{"compound": "Pd3As2", "space_group": "No. 72", "method": "r2SCAN meta-GGA", "electronic density of states near the Fermi level (within about 0.2 eV) [states/eV per atom]": 0.373}
{"compound": "Ta2Pt3S2Se8", "space_group": "No. 12", "system": "ultrathin sheet, 2 layers", "method": "N12", "electronic density of states near the Fermi level (within about 0.2 eV) [states/eV per atom]": 0.263}
{"compound": "BaCu", "space_group": "No. 166", "system": "(11-20) slab, 4.4 Å film", "method": "rev-vdW-DF2", "electronic density of states near the Fermi level (within about 0.2 eV) [states/eV per atom]": 0.558}
{"compound": "TiCo2Sn", "space_group": "No. 123", "system": "(110) slab, 6.5 Å film", "method": "DFT-LDA", "electronic density of states near the Fermi level (within about 0.2 eV) [states/eV per atom]": 0.704, "largest single-site spin moment (m_max) [Bohr magnetons]": 0.001}
{"compound": "HfRhCuAl", "space_group": "No. 216", "system": "(110) slab, 8.8 Å film", "method": "r2SCAN meta-GGA", "electronic density of states near the Fermi level (within about 0.2 eV) [states/eV per atom]": 0.524}
{"compound": "YHf2N3", "system": "film with its surfaces parallel to the (11-20) planes, about 10 Å thick (on the ordered crystal's own axes), with La for the outermost Y", "method": "SG4", "electronic density of states near the Fermi level (within about 0.2 eV) [states/eV per atom]": 0.436}
{"compound": "BaMgAuGa2", "space_group": "No. 44", "system": "(100) slab, 8.9 Å film", "method": "MVS", "electronic density of states near the Fermi level (within about 0.2 eV) [states/eV per atom]": 0.652}
{"compound": "LuCuCoP2", "space_group": "No. 119", "system": "(100) slab, 5.6 Å film", "method": "GGA-PBEsol", "electronic density of states near the Fermi level (within about 0.2 eV) [states/eV per atom]": 0.650}